First-principles data

Ag5Al5BaLa (Pmmm, no. 47) by DFT-r2SCAN → n(Ba 5p) per atom summed over filled states 6.0, mean energy of the filled barium 5p states measured from the Fermi level -13.32 eV, n(La 5d) per atom summed over filled states 2.3, mean energy of the filled lanthanum 5d states measured from the Fermi level -2.07 eV, n(La 4f) per atom summed over filled states 0.1, mean energy of the filled lanthanum 4f states measured from the Fermi level -1.85 eV
Cs2F6TlYb (Fm-3m, no. 225) by DFT-r2SCAN → n(Cs 5p) per atom summed over filled states 5.9, occupied Cs 5p band centre relative to the VBM -7.20 eV, n(Tl 6s) per atom summed over filled states 1.8, occupied Tl 6s band centre relative to the VBM -2.47 eV, n(Tl 6p) per atom summed over filled states 0.5, occupied Tl 6p band centre relative to the VBM -4.22 eV
FeLaSn (P4/nmm, no. 129) by DFT-r2SCAN → n(La 5d) per atom summed over filled states 2.3, mean energy of the filled lanthanum 5d states measured from the Fermi level -1.93 eV, n(La 4f) per atom summed over filled states 0.1, mean energy of the filled lanthanum 4f states measured from the Fermi level -1.59 eV, n(Fe 3d) per atom summed over filled states 6.7, mean energy of the filled iron 3d states measured from the Fermi level -2.59 eV
As3Ca2Ni4Pd (P-4m2, no. 115) by DFT-r2SCAN → n(As 4p) per atom summed over filled states 4.1, mean energy of the filled arsenic 4p states measured from the Fermi level -4.15 eV
BaBi7Ti6O24 (P1) by DFT-r2SCAN → n(Ti 3d) per atom summed over filled states 2.0, occupied Ti 3d band centre relative to the VBM -3.24 eV, n(O 2p) per atom summed over filled states 4.9, occupied O 2p band centre relative to the VBM -2.58 eV
CuMn5Se8 (F-43m, no. 216) by DFT-r2SCAN → n(Cu 3d) per atom summed over filled states 9.7, mean energy of the filled copper 3d states measured from the Fermi level -2.39 eV, n(Mn 3d) per atom summed over filled states 5.3, mean energy of the filled manganese 3d states measured from the Fermi level -3.63 eV, n(Se 4p) per atom summed over filled states 4.8, mean energy of the filled selenium 4p states measured from the Fermi level -3.32 eV
K2PbO3 (P63/mcm) by DFT-r2SCAN → n(O 2p) per atom summed over filled states 5.0, occupied O 2p band centre relative to the VBM -0.97 eV
Al2GeY5 (I4/mcm, no. 140) by DFT-r2SCAN → n(Ge 4p) per atom summed over filled states 3.3, mean energy of the filled germanium 4p states measured from the Fermi level -2.13 eV
MgHf2Rh4Zn (R-3m) by DFT-r2SCAN → n(Hf 5d) per atom summed over filled states 3.0, mean energy of the filled hafnium 5d states measured from the Fermi level -3.33 eV, n(Rh 4d) per atom summed over filled states 8.5, mean energy of the filled rhodium 4d states measured from the Fermi level -3.11 eV, n(Zn 3d) per atom summed over filled states 10, mean energy of the filled zinc 3d states measured from the Fermi level -7.37 eV
V6FeGe (Pm-3) by DFT-r2SCAN → n(V 3d) per atom summed over filled states 4.0, mean energy of the filled vanadium 3d states measured from the Fermi level -1.74 eV, n(Fe 3d) per atom summed over filled states 6.8, mean energy of the filled iron 3d states measured from the Fermi level -2.39 eV, n(Ge 4s) per atom summed over filled states 1.3, mean energy of the filled germanium 4s states measured from the Fermi level -9.92 eV
Ca2ScAlSe5 (Cmc21) by DFT-r2SCAN → n(Sc 3d) per atom summed over filled states 1.6, n(Al 3p) per atom summed over filled states 1.7, n(Se 4p) per atom summed over filled states 5.0, occupied Se 4p band centre relative to the VBM -2.03 eV
Hf3InMn2 (P4/mmm, no. 123) by DFT-r2SCAN → n(Hf 5d) per atom summed over filled states 3.1, mean energy of the filled hafnium 5d states measured from the Fermi level -2.12 eV, n(Mn 3d) per atom summed over filled states 6.0, mean energy of the filled manganese 3d states measured from the Fermi level -1.29 eV, n(In 5s) per atom summed over filled states 1.0, mean energy of the filled indium 5s states measured from the Fermi level -6.47 eV